Simulation summary

Task: estimate the HSE06 result for GdKS2 [R-3m].
Answer: largest spin moment on one atom 6.863 μB

Q: What does LDA give for cubic perovskite strontium ferrate(IV) [Pm-3m] (FM configuration)?
A: The largest spin moment on one atom is 2.495 μB.
When SrFeO3 (cubic perovskite, Pm-3m) is measured, the ordered moment is 2.7 μB (for Fe, 77 K, stoichiometric, helical order).

Q: What does r2SCAN give for Ra2LaOsO6 [Fm-3m] (+3% biaxial strain in the (001) plane)?
A: The largest spin moment on one atom is 2.156 μB, the median energy of the optical transitions is 7.231 eV, the energy relative to the unstrained cell is 23.53 meV/atom and the mean in-plane stress, positive in tension is 7.421 GPa.

Q: What does HSE06 give for H₄MnSb₃NS₆ [R3] (keeping the H₄MnAs₃NS₆ lattice)?
A: The largest spin moment on one atom is 4.538 μB.

Q: What does DSH give for PbMnWO6 [P312] (on the lattice of BaMnWO6)?
A: The largest spin moment on one atom is 3.347 μB.

Task: estimate the r2SCAN result for Ca₄RuO₆ [R-3c].
Answer: largest spin moment on one atom 1.487 μB

Task: estimate the DD-PBE0 result for Ba₃Gd₂Se₆ [I4/mmm].
Answer: largest spin moment on one atom 6.850 μB

Task: estimate the HSE06 result for NaMnAsO4 [I-4] (spins parallel).
Answer: largest spin moment on one atom 4.503 μB

Task: estimate the Hartree-Fock result for cubic perovskite TlNiF₃ [Pm-3m] (+2% isotropic strain within the (110) plane).
Answer: largest spin moment on one atom 1.920 μB

Task: estimate the MS1 result for Mg2MoInO6 [R3] (-1% biaxial strain in the (0001) plane).
Answer: largest spin moment on one atom 0.855 μB, energy relative to the unstrained cell 2.593 meV/atom and mean in-plane stress, positive in tension -3.354 GPa

Q: What does PBEsol+U give for nickel(II) selenite (NiSeO₃) [Pnma] (remark: not the ground state)?
A: The largest spin moment on one atom is 1.758 μB.
When it is measured, the ordered moment is 2.11 μB (perovskite, for Ni, 2.3 K, neutron powder diffraction).

Q: What does PBEsol+U give for cobalt metaborate (CoB₂O₄) [C2/c] (90° spiral spin structure)?
A: The largest spin moment on one atom is 2.655 μB.